With DFT (r2SCAN), we obtain for Cu3Sn [Pmmn] (D0ₐ-type (b < c < a), shear on the (010) plane in the [100] direction, all other stresses relaxed to zero) a separation of the neighboring copper atoms pulled apart most when sheared to 0% strain of 2.625 Å, a separation of the neighboring copper atoms pulled apart most when sheared to 1.4% strain of 2.643 Å, a separation of the neighboring copper atoms pulled apart most when sheared to 3.5% strain of 2.676 Å, a separation of the neighboring copper atoms pulled apart most when sheared to 7% strain of 2.740 Å, a separation of the neighboring copper atoms pulled apart most when sheared to 10.5% strain of 2.811 Å and a separation of the neighboring copper atoms pulled apart most when sheared to 14% strain of 2.896 Å.
With DFT (r2SCAN), we obtain for substitutional P at the Σ5(310)[001] symmetric tilt grain boundary in fcc Cu (uniaxial tensile strain along the GB normal at 0 K with fixed transverse dimensions, one phosphorus atom per 0.20 nm² of GB, bicrystal of 40 sites, 3.6 Å wide at its narrowest, 12 Å between GBs, strain measured from the undoped bicrystal's length) a Cu–Cu separation of the most stretched neighbour pair at 0% strain of 2.81 Å and a maximum void radius under 0% tensile strain, atomic radii not subtracted of 2.1 Å.